Calculated properties

At the MACE-MPA-0 (machine-learned potential) level, cubic SnZr3Ge4 (P-43m) shows a shear modulus (Hill average) of 3.82 GPa, a Young's modulus (Hill average) of 11.19 GPa, an elastic constant C11 of 58.53 GPa, an elastic constant C12 of 51.28 GPa, an elastic constant C44 of 3.95 GPa and a Poisson's ratio (Hill average) of 0.465.
At the PBEsol level, monoclinic PtPdSe4 (P21/c) ((010) biaxial strain, ε = -3%) shows a longest distance from Pd to its first shell of neighbours of 2.444 Å and a strain normal to the (010) plane of 0.901 %.
At the PBE level, SnSi7Ge8 (Cm) (-1.2% biaxial strain in the (100) plane) shows a lattice constant a of 13.35 Å, a lattice constant b of 3.961 Å, a lattice constant c of 13.74 Å, a density of 4.160 g/cm³, a mean distance to the nearest neighbour of 2.417 Å and a shortest distance from Ge to its first shell of neighbours of 2.375 Å.
At the PBEsol level, tetragonal SrSe2 (I4/mcm) (using the SrS2 cell parameters) (remark: without LO-TO splitting) shows a highest zone-center phonon of 288 cm⁻¹.